[hybrid DFT (HSE06)] Cu3SbS4 [#215]: longitudinal speed of sound in a polycrystal = 4.886 km/s, transverse speed of sound in a polycrystal = 2.553 km/s, elastic Debye temperature = 315.1 K
[DFT (LDA)] intermetallic ZrAgIn [#216]: longitudinal speed of sound in a polycrystal = 4.645 km/s, transverse speed of sound in a polycrystal = 2.404 km/s, elastic Debye temperature = 288.8 K
[HSEsol] Na2Li2Ca4SbAsP2 [#6]: longitudinal speed of sound in a polycrystal = 4.985 km/s, transverse speed of sound in a polycrystal = 2.735 km/s, elastic Debye temperature = 307.0 K
[DFT-PBEsol] intermetallic Lu3ScIn4 [#139]: longitudinal speed of sound in a polycrystal = 3.527 km/s, transverse speed of sound in a polycrystal = 1.942 km/s, elastic Debye temperature = 225.7 K
[DFT-PBEsol] Be6S5O [P31m]: longitudinal speed of sound in a polycrystal = 9.055 km/s, transverse speed of sound in a polycrystal = 5.377 km/s, elastic Debye temperature = 759.4 K
[PET-OMat-S (machine-learned potential)] RbPN2 [#227]: longitudinal speed of sound in a polycrystal = 8.121 km/s, transverse speed of sound in a polycrystal = 4.901 km/s, elastic Debye temperature = 678.7 K
[MACE-MPA-0 (machine-learned potential)] intermetallic HfNbCr4 [#216]: longitudinal speed of sound in a polycrystal = 5.677 km/s, transverse speed of sound in a polycrystal = 2.754 km/s, elastic Debye temperature = 377.3 K
[DFT-PBEsol] VCr3 [Fm-3m]: longitudinal speed of sound in a polycrystal = 7.401 km/s, transverse speed of sound in a polycrystal = 3.835 km/s, elastic Debye temperature = 566.3 K
[DFT-PBEsol] CsK2Ag3C6 (cesium potassium silver carbide) [#12] (remark: doubtful: it relaxed to a cell whose proportions differ from the given one's by over 8%): longitudinal speed of sound in a polycrystal = 3.831 km/s, transverse speed of sound in a polycrystal = 2.062 km/s, elastic Debye temperature = 232.1 K
[SevenNet-0 (machine-learned potential)] intermetallic CeAg2Ga [#225]: longitudinal speed of sound in a polycrystal = 3.258 km/s, transverse speed of sound in a polycrystal = 0.987 km/s, elastic Debye temperature = 120.4 K
[DFT-PBEsol] intermetallic Sc3HfAl2Rh6 [#71]: longitudinal speed of sound in a polycrystal = 5.457 km/s, transverse speed of sound in a polycrystal = 2.715 km/s, elastic Debye temperature = 365.6 K
[PET-OMAD-S (machine-learned potential)] In2Al3GaP6 (indium aluminum gallium phosphide) [#1]: longitudinal speed of sound in a polycrystal = 5.901 km/s, transverse speed of sound in a polycrystal = 3.207 km/s, elastic Debye temperature = 380.9 K